[r2SCAN] Al3Ga4P4As3 (R3m), neutral missing Al atom (V_Al) (site 1 of 3), supercell size: 42 atoms: average nearest-neighbor outward relaxation at the defect site = -0.081 angstrom, maximum displacement of a host atom from its unrelaxed position = 0.108 angstrom
[HSE06] BaB6 (barium hexaboride) (Pm-3m), (311) slab, slab thickness = 6.4 Å: work function φ = 3.4 eV [measured: BaB6 (Pm-3m): work function = 3.45 eV (Richardson work function, thermionic emission)]
[r2SCAN] NiAs-type aluminum phosphide: V/N = 16 Å3/atom
[r2SCAN] YCaB2O6 (R-3), Al substituting for B (Al_B), 1 in every 8 substituted: a = 4.959 angstrom, c-axis lattice parameter = 16.68 angstrom, ⟨d⟩ from the doped site to its 3 NNs = 1.841 angstrom, relative change in volume per atom = -3.929 %
[PBEsol] MgZrNi2 (Amm2): computed energy band gap = 0.0 eV
[HSE06] In2Hf (P4/mmm), Ge substituting for In (Ge_In), 1 in every 16 substituted: substitutional energy = -0.2 eV
[HISS+SOC] PtTiSi2 (Pmn2_1): computed energy band gap = 0.0 eV
[r2SCAN] Ag2MnF6 (C2/m), O substituting for F (site 2 of 2), 5.56% O (remark: doubtful: the run may have ended in a false, metastable or unconverged electronic or spin state): net spin magnetisation per cell = 10 μB, highest spin moment of any atom = 2.865 μB
[r2SCAN] HgCu2GeS2Te2 (Fmm2), Mg substituting for Cu (Mg_Cu), 1 in every 8 substituted: density of states within about 0.4 eV of the Fermi energy = 0.145 states/eV per atom
[HSE12s] TaCs3O4 (100) (I-42m), slab thickness = 6.1 Å: valence band maximum below the vacuum level = 4.9 eV
[r2SCAN] BiCu3Ba2O6 (101) (P4/mmm), slab thickness = 7.3 Å: work function φ = 3.2 eV
[rev-vdW-DF2] Sb4Se3 (C2/m), P substituting for Se (P_Se) (site 3 of 3), 1 in every 18 substituted: density of states within about 0.4 eV of the Fermi energy = 0.174 states/eV per atom